First-principles data

[r2SCAN with a full core hole] amorphous InGaZnO4 of low density (5.24 g/cm³), O atom (of a hydroxyl; neighbours Zn at 2.12 Å (which has 4 O), In at 2.25 Å (5 O), In at 2.40 Å (6 O); H at 0.970 Å; 0.97 Å from the defect) at interstitial H (charge +1; as a hydroxyl; nearest metals In at 2.8 Å, Zn at 2.9 Å, In at 3.0 Å, Zn at 3.0 Å and In at 3.1 Å) (remark: such values missed their lab check; a learned potential made the glass; includes a lasting rearrangement of the glass): ΔE_onset (O K-edge XAS, relative to the same atom without the defect) = 1.95 eV, O K-edge NEXAFS centroid shift referenced to the same atom without the defect = 0.63 eV